DFT results

According to PBE, a neutral As vacancy in a sheet of TaAsBr (36-atom cell) has a height between the outermost atoms of 3.986 Å, a mean outward shift of the defect site's first shell of neighbours of -0.091 Å and a largest shift of a host atom of 0.385 Å.
At the r2SCAN level, neutral antisite Se on the Ga sublattice (site 4 of 4) in a sheet of Ga4SSe3 (32-site supercell) shows a height between the outermost atoms of 5.385 Å, a mean outward shift of the defect site's first shell of neighbours of 0.235 Å and a largest shift of a host atom of 0.468 Å.
At the PBE level, a neutral S monovacancy (site 3 of 6) in a sheet of Bi3S6Sb (30-site supercell) shows a height between the outermost atoms of 5.419 Å, a mean outward shift of the defect site's first shell of neighbours of -0.214 Å and a largest shift of a host atom of 0.215 Å.
At the PBE level, Bi substituting for Nb in a sheet of NbSe2 (8.33% Bi) shows a height between the outermost atoms of 3.542 Å, a mean distance from the doped site to its 6 nearest neighbours of 2.901 Å and a change in area per atom of 2.671 %.